a-GaZnO (Ga:Zn = 5:1), metal with a share of the trapped electrons at an O vacancy holding one H (charge -1; with two electrons trapped on metals) by r2SCAN (remark: such values missed their lab check; a learned potential made the glass; some sites include a lasting rearrangement of the glass) → ⁷¹Ga nuclear quadrupole coupling constant C_Q (mean absolute value, 52 sites with Ga in that position) 24.0 MHz, absolute ⁷¹Ga C_Q (lowest of 52 sites where that metal is Ga) 12.5 MHz, greatest absolute value of e²qQ/h (C_Q) for ⁷¹Ga among 52 such sites occupied by gallium 39.1 MHz, SD (1σ) of absolute ⁷¹Ga C_Q values (52 Ga sites) 6.0 MHz, mean absolute value of the quadrupole coupling C_Q of ⁷¹Ga at the 38 sites bonded to 3 O atoms 24.5 MHz, mean magnitude of the ⁷¹Ga quadrupole coupling constant C_Q over the 7 sites bonded to 3 O and 1 H 25.2 MHz
InGaZnO4 quenched into the amorphous state at 3 K ps⁻¹, metal atom (of those within 4 Å) whose 1s level changes most at interstitial H (charge +1) by LAK on r2SCAN geometries (remark: such values missed their lab check; a learned potential made the glass; some sites include a lasting rearrangement of the glass) → ⁷¹Ga nuclear quadrupole coupling constant C_Q (mean absolute value, 8 sites with Ga in that position) 17.7 MHz, absolute ⁷¹Ga C_Q (lowest of 8 sites where that metal is Ga) 3.3 MHz, greatest absolute value of e²qQ/h (C_Q) for ⁷¹Ga among 8 such sites occupied by gallium 33.8 MHz, SD (1σ) of absolute ⁷¹Ga C_Q values (8 Ga sites) 10.1 MHz
a-InGaO (In:Ga = 1:2), nearest metal to an H on metal at an O vacancy holding one H (charge -1; with two electrons trapped on metals) by HSE06 on r2SCAN geometries (remark: such values missed their lab check; a learned potential made the glass; some sites may ionize in a larger cell; some sites aren't minima in HSE06; some sites include a lasting rearrangement of the glass; most sites are probably less stable than at charge +1) → ⁷¹Ga nuclear quadrupole coupling constant C_Q (mean absolute value, 21 sites with Ga in that position) 25.7 MHz, absolute ⁷¹Ga C_Q (lowest of 21 sites where that metal is Ga) 8.6 MHz, greatest absolute value of e²qQ/h (C_Q) for ⁷¹Ga among 21 such sites occupied by gallium 40.1 MHz, SD (1σ) of absolute ⁷¹Ga C_Q values (21 Ga sites) 8.5 MHz, mean magnitude of the ⁷¹Ga quadrupole coupling constant C_Q over the 12 sites bonded to 3 O and 1 H 25.3 MHz, mean magnitude of the ⁷¹Ga quadrupole coupling constant C_Q over the 9 sites bonded to 4 O and 1 H 26.4 MHz
a-GaZnO (Ga:Zn = 1:2), metal with a share of the trapped electrons at interstitial H (charge -1; with two electrons trapped on metals) by HSE06 on r2SCAN geometries (remark: such values missed their lab check; a learned potential made the glass; some sites may ionize in a larger cell; some sites aren't minima in HSE06; most sites include a lasting rearrangement of the glass; most sites are probably less stable than at charge +1) → ⁷¹Ga nuclear quadrupole coupling constant C_Q (mean absolute value, 18 sites with Ga in that position) 22.7 MHz, absolute ⁷¹Ga C_Q (lowest of 18 sites where that metal is Ga) 13.1 MHz, greatest absolute value of e²qQ/h (C_Q) for ⁷¹Ga among 18 such sites occupied by gallium 32.6 MHz, SD (1σ) of absolute ⁷¹Ga C_Q values (18 Ga sites) 4.9 MHz
a-InGaZnO (In:Ga:Zn = 10:1:1), nearest metal to an H on metal at an O vacancy holding one H (charge +1) by HSE06 on r2SCAN geometries (remark: such values missed their lab check; a learned potential made the glass; some sites aren't minima in HSE06) → ⁷¹Ga nuclear quadrupole coupling constant C_Q (mean absolute value, 6 sites with Ga in that position) 12.8 MHz, absolute ⁷¹Ga C_Q (lowest of 6 sites where that metal is Ga) 7.1 MHz, greatest absolute value of e²qQ/h (C_Q) for ⁷¹Ga among 6 such sites occupied by gallium 19.3 MHz, SD (1σ) of absolute ⁷¹Ga C_Q values (6 Ga sites) 5.2 MHz
a-InGaZnO (In:Ga:Zn = 3:2:1), nearest metal to an H on metal at an O vacancy holding one H (charge -1; with two electrons trapped on metals) by LAK on r2SCAN geometries (remark: such values missed their lab check; a learned potential made the glass; most sites may ionize in a larger cell; some sites include a lasting rearrangement of the glass; most sites are probably less stable than at charge +1) → greatest absolute value of e²qQ/h (C_Q) for ⁷¹Ga among 15 such sites occupied by gallium 37.8 MHz, SD (1σ) of absolute ⁷¹Ga C_Q values (15 Ga sites) 7.6 MHz, mean magnitude of the ⁷¹Ga quadrupole coupling constant C_Q over the 7 sites bonded to 3 O and 1 H 22.7 MHz, mean magnitude of the ⁷¹Ga quadrupole coupling constant C_Q over the 8 sites bonded to 4 O and 1 H 20.8 MHz
a-InGaO (In:Ga = 1:5), nearest metal to an H on metal at interstitial H (charge -1) by r2SCAN (remark: such values missed their lab check; a learned potential made the glass; some sites include a lasting rearrangement of the glass; most sites probably have a lower form) → ⁷¹Ga nuclear quadrupole coupling constant C_Q (mean absolute value, 29 sites with Ga in that position) 22.8 MHz, absolute ⁷¹Ga C_Q (lowest of 29 sites where that metal is Ga) 6.3 MHz, greatest absolute value of e²qQ/h (C_Q) for ⁷¹Ga among 29 such sites occupied by gallium 35.9 MHz, SD (1σ) of absolute ⁷¹Ga C_Q values (29 Ga sites) 9.7 MHz, mean magnitude of the ⁷¹Ga quadrupole coupling constant C_Q over the 14 sites bonded to 3 O and 1 H 25.6 MHz, mean magnitude of the ⁷¹Ga quadrupole coupling constant C_Q over the 11 sites bonded to 4 O and 1 H 21.8 MHz